DFT results

AlN(10-10) slab whose top Al atoms each carry one NH2 and whose top N atoms each carry one H, recoil ejection of NH2 from the surface, kick along the outward normal to the group NH2 as a whole, which has 1 N-Al bond to the surface and whose N lies 0.77 Å below the highest atom, 0.93 nm² cell at 0 K, one trajectory after a recoil of 5.448 eV by r2SCAN molecular dynamics → E_kin,⊥(NH2) at t = 6.89 fs 4.21 eV, E_kin,⊥(NH2) at t = 14.95 fs 2.62 eV, E_kin,⊥(NH2) at t = 25.42 fs 1.43 eV, E_kin,⊥(NH2) at t = 38.92 fs 0.87 eV, E_kin,⊥(NH2) at t = 55.42 fs 0.65 eV, E_kin,⊥(NH2) at t = 73.42 fs 0.51 eV